{"compound": "gas-phase dissociation MgEt(NH2)⁻ → Mg(NH2) + C2H5⁻", "method": "ωB97M-V//ωB97X-D3(BJ)", "remark": "not checked against measurements", "E_diss at 0 K [eV]": 2.80}
{"compound": "gas-phase fragmentation of the WS₂⁻ anion to S⁻ and neutral WS", "method": "ωB97M-V//ωB97X-D3(BJ)", "remark": "not checked against measurements; a ground state's spin is unsure", "E_diss at 0 K [eV]": 5.46}
{"compound": "the gas-phase dissociation CClBr2⁻ → CBr2⁻ + Cl", "method": "ωB97M-V//ωB97X-D3(BJ)", "remark": "not checked against measurements", "E_diss at 0 K [eV]": 3.28}
{"compound": "fragmentation of gaseous SiH₂F⁺ to SiH₂⁺ and a neutral F atom", "method": "ωB97M-V//ωB97X-D3(BJ)", "remark": "not checked against measurements", "E_diss at 0 K [eV]": 6.35}
{"compound": "fragmentation of gaseous SiFClBrI⁺ to SiClBrI⁺ and a neutral F atom", "method": "ωB97M-V//ωB97X-D3(BJ)", "remark": "not checked against measurements", "E_diss at 0 K [eV]": 3.94}
{"compound": "bond cleavage in gaseous LaCl₂I⁻ yielding LaCl₂⁻ and a neutral I atom", "method": "ωB97M-V//ωB97X-D3(BJ)", "remark": "not checked against measurements; includes a large, rough spin-orbit shift", "E_diss at 0 K [eV]": 4.14}
{"compound": "gas-phase dissociation Mo(NtBu)(NMe2)⁻ → Mo(NtBu) + NMe2⁻", "method": "ωB97M-V//ωB97X-D3(BJ)", "remark": "not checked against measurements; a ground state's spin is unsure", "E_diss at 0 K [eV]": 3.86}
{"compound": "the gas-phase dissociation MoOBr2⁻ → MoBr2⁻ + O", "method": "ωB97M-V//ωB97X-D3(BJ)", "remark": "not checked against measurements", "E_diss at 0 K [eV]": 6.21}
{"compound": "gas-phase dissociation TiCl3(OMe)⁺ → TiCl3 + OCH3⁺ (rearranged)", "method": "ωB97M-V//ωB97X-D3(BJ)", "remark": "not checked against measurements; unsure, as CCSD(T) disagrees", "E_diss at 0 K [eV]": 0.28}
{"compound": "fragmentation of gaseous GeOF₂⁺ to GeF₂⁺ and a neutral O atom", "method": "ωB97M-V//ωB97X-D3(BJ)", "remark": "not checked against measurements; unsure, as CCSD(T) disagrees", "E_diss at 0 K [eV]": 2.89}
{"compound": "the gas-phase dissociation GaMe(dmae)⁺ → GaMe⁺ + dmae", "system": "dmae: 2-dimethylaminoethoxo", "method": "ωB97M-V//ωB97X-D3(BJ)", "remark": "not checked against measurements", "E_diss at 0 K [eV]": 5.48}
{"compound": "GeH₂ + I⁺ dissociation channel of isolated GeH₂I⁺", "method": "ωB97M-V//ωB97X-D3(BJ)", "remark": "not checked against measurements", "E_diss at 0 K [eV]": 4.33}